First-principles data

| Crystal | Space group | Functional | Remark | Electron band mass [m0] |
|---|---|---|---|---|
| Li2AuI | Fm-3m, cubic | r2SCAN | - | 0.18 |
| Zn2PbO4 | Fd-3m | HSE12 | - | 0.19 |
| LaCu2InO4 | P-3m1, trigonal | AM05 | - | 0.43 |
| Al2WO6 | P-31m, trigonal | MGGAC | - | 1.81 |
| Ca3PbS4 | P4/mmm, tetragonal | TASK | - | 0.22 |
| NaAlZrO4 | I-4 | HSE06 | - | 0.60 |
| BaAg2GeS2Te2 | C2, monoclinic | HISS+SOC | - | 0.44 |
| pseudocubic Si3P4 | P-43m, cubic | TPSS | - | 0.39 |
| RbIn2BiI6 | R3, rhombohedral | HISS | doubtful | 1.36 |
| Li2Al2Se3Te | C2 | r2SCAN+D3(BJ)-ATM | - | 0.37 |
| AgHg2LuSe2S2 | Cm, monoclinic | HISS | - | 0.14 |
| KBeAs | P-6m2 | PBEsol | - | 0.47 |
| Pb2ScNbO6 | R-3, rhombohedral | mBJ | - | 0.92 |
| Y2ScInN4 | P4/mmm, tetragonal | r2SCAN | doubtful: the gap is so narrow that the bands may be inverted | 0.07 |
| LuBiO4 | P2/c, monoclinic | MGGAC | - | 0.30 |
| Hg2Te2SeS3 | Cm, monoclinic | LDA | - | 0.26 |